Calculated properties

Crystal  Space group  Functional  Result
Ga2GeSe  I-42d  BEEF-vdW  volume 25.5 Å³/atom
CuHg2ScTe4  Cm  GGA-PBEsol  mean electron effective mass 0.07 m_e
CaCoSn  #129  HSE  elastic constant C13 26.88 GPa; elastic constant C33 87.28 GPa; elastic constant C44 19.74 GPa; largest spin moment on one atom 1.950 μB; Poisson's ratio (Hill average) 0.254; longitudinal speed of sound in a polycrystal 4.253 km/s
ScCo₂CSi  #42  MACE-MPA-0 (machine-learned potential)  volume 11.3 Å³/atom